| Formula | System | Theory | Shortest bond length Al-Al [Å] | Longest bond length Al-Al [Å] | Bond length Al-O (to the adsorbate) [Å] |
|---|---|---|---|---|---|
| pristine Al(111) | surface Al atom (bonded to 9 Al, and to O of the adsorbate; 0.3 Å above the adsorbate-free surface's top heavy atom) beside intact adsorbed EtOH, θ = 0.91 nm⁻² | r2SCAN+rVV10 | 2.82 | 3.02 | 2.02 |